Calculated properties

a LiBe4In4Al5Si6N20(120) slab (Pc, no. 7) was studied in r2SCAN (remark: may be polar), where its surface energy γ equals 2.04 J/m^2.
Within DD-r2SCANH with spin-orbit coupling, LiTlBr4 (I-4) is found to have a minimum direct energy gap less the fundamental gap with the dielectric-dependent hybrid DD-r²SCANH of 0.00 eV.
cubic CsSnBr3 (Pm-3m) was studied in r2SCAN, where its shear modulus G equals 10 GPa and its modulus of elasticity in tension equals 26 GPa.
Within HSE06, Y2ScZrO5N (P-6m2, no. 187) is found to have a calculated direct band gap of 3.33 eV.